We ran RPBE//r2SCAN+rVV10 on the reaction Si(OH)(OtBu)3 → Si(OtBu)3* + OH* (Si(OH)(OtBu)3 = tris(tert-butoxy)(hydroxy)silane) on clean Mo(110) (1.12 nm² cell) (remark: r2SCAN+rVV10 missed its lab check on barriers; crowded by its periodic images) and found that its transition-state energy (relative to the separated reactants) is 1.40 eV.
When a nearest-neighbor V_Ti–Ag_Ti pair in titanium nitride (in the lowest form on its migration path) is calculated with RPBE (remark: a rival form or path lies close; not checked against measurements), the lowest principal value of the elastic dipole (positive if it expands the crystal) is 4.9 eV, the middle principal value of the elastic dipole (positive if it expands the crystal) is 6.3 eV and the highest principal value of the elastic dipole (positive if it expands the crystal) is 10.3 eV.
We ran DFT-r2SCAN on the Mo/W5Si3/Mo sandwich with bcc (110) leads and ~10 Å of melt-quenched W5Si3 (the lowest in energy of 3 small samples, listed from the bottom up, close-packed rows parallel) (remark: this method missed its lab check; a learned potential made the glass; the film is partly ordered; it has moments that may be an artifact) and found that its rigid work of separation (at the weakest rigid cut) is 4.86 J/m², its relaxed work of separation (at the weakest rigid cut) is 3.86 J/m², its rigid work of separation (between the lower Mo and the W5Si3) is 5.63 J/m² and its rigid work of separation (between the W5Si3 and the upper Mo) is 5.51 J/m².
We ran PBEsol on HSE06 geometries on the point defect As_O in zinc oxide (charge +1, spin 1, about C1 symmetry, nucleus: O with 4 Zn at 1.92 to 1.99 Å, 3.34 Å from the atom with the most spin) and found that its isotropic ¹⁷O hyperfine coupling a is -8.08 MHz, its axial ¹⁷O hyperfine coupling b (A∥ = a + 2b) is -5.38 MHz, its quadrupole coupling eQVzz/h of ¹⁷O is -0.81 MHz and its net spin on the atom (in its Voronoi cell) is 0.066 electrons.
When an O atom (bonded to 3 In; 3.99 Å from the defect) at an O vacancy holding two H (charge 0; as two H on metals; the missing O was bonded to 1 In and 3 Zn; nearest metals Zn at 1.9 Å, Zn at 2.1 Å, In at 2.1 Å, Zn at 2.8 Å and Zn at 3.3 Å) in amorphous In-Ga-Zn oxide (In:Ga:Zn = 3:1:1) is calculated with LAK on r2SCAN geometries (remark: such values missed their lab check; a learned potential made the glass), the quadrupole coupling C_Q of ¹⁷O is 4.80 MHz.
We ran r2SCAN+rVV10//rev-vdW-DF2 on the surface reaction SiO_ads → O_ads + Si_ads on the mixed Co–Si termination of CoSi(100) (remark: the same calculation in rev-vdW-DF2 missed its lab check; the energy of spin polarization is rev-vdW-DF2's; the slab's lower magnetic state isn't used) and found that its activation barrier from the adsorbed reactant is 0.68 eV and its energy of the transition state relative to the gas-phase reactant is -2.36 eV.
We ran ωB97M-V//ωB97X-D3(BJ) on the gas-phase dissociation Sn(OtBu)2⁺ → Sn(OtBu) + OtBu⁺ (rearranged) (remark: not checked against measurements) and found that its dissociation energy at 0 K is 0.96 eV.
When interstitial In in amorphous Ru50Ta50 (relaxed from the largest voids, mean over sites) is calculated with DFT-r2SCAN (remark: this method missed its lab check; a learned potential made the glass; some hops don't start from their lowest state; single hops understate the barrier to diffusion), the barrier of the easiest single hop is 1.68 eV.
When atomic Si adsorbed on W(110) is calculated with optB88-vdW//rev-vdW-DF2 (remark: the same calculation in rev-vdW-DF2 missed its lab check), the formation energy (against SiH4(g) and H2(g)) is -1.15 eV.
We ran r2SCAN+rVV10 on SiH4 adsorbed on GaAs(100)-(2×2), ending in As dimers with one H each (coverage 0.78 per nm², intact) (remark: not checked against measurements) and found that its adsorption energy (negative if bound) is -0.25 eV.
When a nearest-neighbor F_i–V_Si pair in silicon (charge 0, spin 1/2, about Cs symmetry, nucleus: Si with 4 Si at 2.34 to 2.37 Å, 6.06 Å from the atom with the most spin, mean of 2 alike) is calculated with r2SCAN on HSE06 geometries, the net spin on the atom (in its Voronoi cell) is 0.017 electrons.
We ran B2GP-PLYP-D3(BJ)//ωB97X-D3(BJ) on the gas-phase ion-pair formation e⁻ + HfMeF2 → HfF2⁺ + CH3⁻ + e⁻ (remark: not checked against measurements) and found that its thermochemical threshold energy at 0 K is 10.71 eV.